Calculated properties

r2SCAN+rVV10//rev-vdW-DF2 run on CH₂CHC(O)CHCHC* dissociation to CH₂CHC(O)CHCC* + H* at the (211) surface of rhodium (remark: the same calculation in rev-vdW-DF2 missed its lab check; the slab's lower magnetic state isn't used) finished: activation barrier from the adsorbed reactant = 0.83 eV
rev-vdW-DF2 run on elementary step cyclo[C(CHCH)CHCHCHCHCH]* → cyclo[C(CHC)CHCHCHCHCH]* + H* on the Ru(0001) surface (remark: this method missed its lab check) finished: activation barrier from the adsorbed reactant = 0.35 eV
r2SCAN+rVV10//rev-vdW-DF2 run on CCC* → C2* + C* on Mo(111) (remark: the same calculation in rev-vdW-DF2 missed its lab check) finished: activation barrier from the adsorbed reactant = 0.76 eV
rev-vdW-DF2 run on CCHCHCCCH₂CC* dissociation to CCHCHCCCHCC* + H* at the (211) surface of iridium (remark: this method missed its lab check) finished: activation barrier from the adsorbed reactant = 1.06 eV
optB88-vdW//rev-vdW-DF2 run on the reaction NH* → H* + N* on Si-terminated NiSi2(111) (remark: the same calculation in rev-vdW-DF2 missed its lab check) finished: activation barrier from the adsorbed reactant = 1.23 eV